First-principles data

## Si at the Σ7 (321)/[$\bar{1}$11] symmetric tilt GB in bcc Mo, 0.93 nm² per solute atom
RPBE results
remark: only its sign in r2SCAN was checked against measurements
effect of solute on work of separation, per solute atom, Rice-Wang (positive = cohesion-enhancing, negative = embrittling), ground-state solute site on either fracture surface: -0.49 eV